According to hybrid DFT (HSE06), Sc at the Si position complexed with a C interstitial (Sc_{Si}–C_{i}) in 4H-silicon carbide in P63mc (4H polytype, charge -2, spin 1/2, on the quasi-cubic site of Si, about Cs symmetry, nucleus: Sc with 5 C at 2.09 to 2.17 Å, part of the defect, 2.09 Å from the atom with the most spin) (remark: not checked against measurements; the sign means little, as η is near 1) has a ⁴⁵Sc quadrupolar coupling constant C_Q of 22.7 MHz and an asymmetry of the EFG tensor of 0.97.